At the HSE level, substitutional Pb on the Ta site (next to 5 As, 3 P and 3 Ta) in monoclinic MoTa3As4P4 (Cm) (1 in 9) shows a ΔE_sub of 5.3 eV. According to OFR2, substitutional Cl on the Te site in hexagonal Sc2TeSe (P63/mmc) (1 in 8) (remark: doubtful: it includes the strain energy of another functional's geometry) has a ΔE_sub of 0.4 eV.